According to HSE06+D3(BJ), At6 F3 La1 Sc2 (space group Cm, no. 8) (with the lattice vectors of LaY2F3At6) has a calculated band gap of 2.41 eV.
At the PET-MAD-S 1.6 (machine-learned potential) level, In2Ga3AlSb6 (space group Pmm2) shows a modulus of rigidity (Hill average) of 25.25 GPa, an E_VRH of 64.00 GPa, an isotropic Poisson ratio (VRH) of 0.268, a H_V (empirical estimate) of 3.812 GPa, a longitudinal wave velocity of the polycrystalline aggregate of 3.858 km/s and a transverse elastic wave velocity in the polycrystal of 2.174 km/s.
At the PET-OMat-S (machine-learned potential) level, In2Ga2AlP5 (space group I-4m2) shows a wavenumber of the lowest-lying optical phonon at the Brillouin zone centre (negative if imaginary) of 57.63 cm-1, an orientation-averaged phonon thermal conductivity at 300 K of 30.59 W/m·K, a lattice thermal conductivity perpendicular to the c axis at 300 K of 35.71 W/m·K and an average κ_L at 300 K (isotopically pure) of 30.99 W/m·K.
At the optB88-vdW level, Ag2 As1 S3 (space group Imm2, no. 44) (-1.5% biaxial strain parallel to (100)) shows a calculated band gap of 0.00 eV.